| crystal | space group | functional | remark | result |
|---|---|---|---|---|
| nickel antimonide (10-10) on top of hexagonal molybdenum ditelluride (0001) | - | r²SCAN+rVV10 | this method failed a lab check: work of separation | ideal work of separation (W_sep) 0.348 J/m² |
| BaHf0.5Ti0.5O3–BaHf0.5Sn0.5O3 heterointerface (substrate: Ba0.5Pb0.5Hf0.5Ti0.5O3(001)) | - | a dielectric-dependent hybrid + spin-orbit coupling | this method failed a lab check: barrier for electrons | conduction band offset E_c(second layer) − E_c(first layer) 2.15 eV |
| rhenium(0001) on top of ZrMo2(111) | - | r²SCAN+rVV10 | - | ideal work of separation (W_sep) 5.41 J/m²; minimum interfacial distance 2.58 Å; CPD 0.505 eV |
| tetragonal molybdenum dioxide (100) on hexagonal cadmium selenide (10-10) | - | r²SCAN+rVV10 with HSE06 band edges | this method failed a lab check: a barrier's change between two metals on one substrate | electron injection barrier 0.547 eV; hole injection barrier 0.911 eV |
| NiAl(110) on Sr-ended SrHfO3(101) (orthorhombic perovskite structure) | - | r²SCAN+rVV10 with HSE06 band edges | - | electron injection barrier 1.70 eV |
| CaPdCu4 | P-6m2 | r²SCAN | - | K_0 110 GPa |
| Pt3Sn(111) on PbF2(111) (fluorite structure) | - | r²SCAN+rVV10 | this method failed a lab check: a work of adhesion's change between two substrates | separation work 0.640 J/m²; effective work of adhesion min(W_sep, 2γ_metal) 0.642 J/m² |
| scandium oxybromide/platinum diselenide vdW heterojunction | - | HSE06 with r²SCAN's spin-orbit shift | - | computed energy gap of the bottom layer 1.74 eV; computed energy gap of the top layer 4.83 eV |